DFT results

Q: What does PET-OMAD-S (machine-learned potential) give for SnSi5 in P3m1 (at 3 GPa)?
A: The V/N is 21.3 Å³/atom.